Computed values

Compound; Space group; Theory; Polycrystalline longitudinal sound velocity [km s⁻¹]; Polycrystalline transverse sound velocity [km s⁻¹]; Debye temperature θ_D calculated from elastic constants [K]
LuOF; F-43m; r2SCAN, from the elastic constants; 5.39; 2.88; 409